Calculated properties

[r2SCAN+rVV10] CsSnPS4 [Pnma]: elastic shear modulus = 5.4 GPa, tensile modulus = 15.0 GPa, Poisson ratio = 0.38, crystallographic density Dx = 3.61 g cm⁻³, hydrostatic bulk modulus = 19.9 GPa, elastic anisotropy index Aᵁ = 16 [measured: CsSnPS4 (monoclinic): density = 3.5617 g/cm³ (100 K, calculated from X-ray cell)]
[r2SCAN] Sr3Ru4O12 [I4/mmm]: elastic shear modulus = 94.5 GPa, tensile modulus = 240 GPa, Poisson ratio = 0.27, crystallographic density Dx = 6.07 g cm⁻³, hydrostatic bulk modulus = 174 GPa, elastic anisotropy index Aᵁ = 0.23
[r2SCAN] ErAu3 [Pmmn]: elastic shear modulus = 33.1 GPa, tensile modulus = 90.9 GPa, Poisson ratio = 0.37, crystallographic density Dx = 16.3 g cm⁻³, hydrostatic bulk modulus = 119 GPa, elastic anisotropy index Aᵁ = 0.63
[r2SCAN] ZrTiCo11 [Imm2]: elastic shear modulus = 80.8 GPa, tensile modulus = 213 GPa, Poisson ratio = 0.32, crystallographic density Dx = 8.33 g cm⁻³, hydrostatic bulk modulus = 192 GPa, elastic anisotropy index Aᵁ = 0.26
[r2SCAN] Sr5CrN5 [C2/m]: elastic shear modulus = 27.3 GPa, tensile modulus = 68.9 GPa, Poisson ratio = 0.26, crystallographic density Dx = 3.96 g cm⁻³, hydrostatic bulk modulus = 47.5 GPa, elastic anisotropy index Aᵁ = 0.76
[r2SCAN] Ca4Au3Si [Pmm2]: elastic shear modulus = 20.3 GPa, tensile modulus = 53.9 GPa, Poisson ratio = 0.32, crystallographic density Dx = 6.48 g cm⁻³, hydrostatic bulk modulus = 48.6 GPa, elastic anisotropy index Aᵁ = 1.2
[r2SCAN] Be(OH)2 [P212121]: elastic shear modulus = 41.7 GPa, tensile modulus = 101 GPa, Poisson ratio = 0.21, crystallographic density Dx = 1.97 g cm⁻³, hydrostatic bulk modulus = 56.1 GPa, elastic anisotropy index Aᵁ = 0.83 [measured: density = 1.909 g/cm³]
[r2SCAN] Ba2Ga3Al [Fmmm]: elastic shear modulus = 28.1 GPa, tensile modulus = 68.5 GPa, Poisson ratio = 0.22, crystallographic density Dx = 4.80 g cm⁻³, hydrostatic bulk modulus = 40.2 GPa, elastic anisotropy index Aᵁ = 0.08
[r2SCAN] YMn4P2 [P4_2/mnm]: elastic shear modulus = 78.3 GPa, tensile modulus = 181 GPa, Poisson ratio = 0.16, crystallographic density Dx = 6.03 g cm⁻³, hydrostatic bulk modulus = 86.5 GPa, elastic anisotropy index Aᵁ = 0.28
[r2SCAN+rVV10] C6H8Cl2N4S2 [P2_1/c]: elastic shear modulus = 8.2 GPa, tensile modulus = 21.3 GPa, Poisson ratio = 0.30, crystallographic density Dx = 1.80 g cm⁻³, hydrostatic bulk modulus = 16.2 GPa, elastic anisotropy index Aᵁ = 1.9
[r2SCAN] ThCr2Si2-type PrCo2Si2 [I4/mmm]: elastic shear modulus = 86.4 GPa, tensile modulus = 210 GPa, Poisson ratio = 0.22, crystallographic density Dx = 6.65 g cm⁻³, hydrostatic bulk modulus = 123 GPa, elastic anisotropy index Aᵁ = 0.56
[r2SCAN+rVV10] La3CI5 [P-1]: elastic shear modulus = 11.9 GPa, tensile modulus = 29.8 GPa, Poisson ratio = 0.25, crystallographic density Dx = 5.22 g cm⁻³, hydrostatic bulk modulus = 19.9 GPa, elastic anisotropy index Aᵁ = 0.78